Calculated properties

r2SCAN+D3(BJ)-ATM gives carbon incorporated on the oxygen sublattice (site 3 of 4) in La4Al3O10 in I4/mmm (10% C-doped) an electronic density of states near the Fermi level (within about 0.4 eV) of 0.157 states/eV per atom.
HSE06 hybrid DFT gives BeZn2SSe2 in Imm2 a volume per atom of 20 Å^3/atom.
HISS predicts that a (11-20)-oriented surface of Au2InSn in R3m (film thickness 4.0 Å) (remark: doubtful) has an electronic density of states near the Fermi level (within about 0.2 eV) of 0.382 states/eV per atom.
PET-OMAD-S (machine-learned potential) gives MgHf2Zr in P4mm a volume per atom of 22 Å^3/atom.
DFT (PBEsol) gives TaNbS5 in C2 (remark: doubtful: the gap is so narrow that the bands may be inverted) an average electron effective mass of 0.78 m_0.
r2SCAN meta-GGA gives a (100)-oriented surface of Hf2N2O in C2/m (film thickness 17.7 Å) an ionization potential (IP) of 5.0 eV.
PBEsol0 predicts that a neutral vacancy on the polonium sublattice in Rb5AuO2Po in P4/mmm (36-atom simulation cell) has a calculated widest band gap in the vicinity of the Fermi level of 1.478 eV and a calculated electronic gap between occupied and empty levels of 0.986 eV.
r2SCAN+rVV10 gives selenium incorporated on the phosphorus sublattice (site 2 of 5) in B6P5As in Cm (substituted fraction x = 1/10) (remark: doubtful: it includes the strain energy of another functional's geometry) a substitution energy E_sub of 2.5 eV.